Simulation summary

r2SCAN on r2SCAN+rVV10 geometries predicts that a C atom (bonded to N and 3 C) of intact adsorbed Ta(NtBu)(NEt2)3 on bare α-Al2O3(0001) (coverage 0.73 per nm²) (remark: partly dissociated, with a bond stretched by over 18%) has a ground-state q$_{Bader}$(C) of 0.46 e, a Bader atomic charge q(C) in the core-hole final state, hole charge counted of -0.63 e and a Bader electrons gained by the adsorbate upon core-hole creation (overestimates the charge transfer) of 0.14.
r2SCAN on r2SCAN+rVV10 geometries predicts that a C atom (in C2H3O2; bonded to 2 O and C) of reacted acetic acid (split into C2H3O2 (on Si) and H (on N)) on amorphous Si$_{3}$N$_{4}$ (F: 4.3 nm⁻², NH: 4.3 nm⁻²) (areal coverage of 0.86 per square nanometer) (remark: one small patch, and a learned potential made the glass; the surface is metastable, as it has a lower form; other products may be lower; less sure, as electrons probably drifted into a level that the hole pulls down) has a Bader atomic charge q(C) in the core-hole final state, hole charge counted of 0.45 e and a Bader electrons gained by the adsorbate upon core-hole creation (overestimates the charge transfer) of 0.24.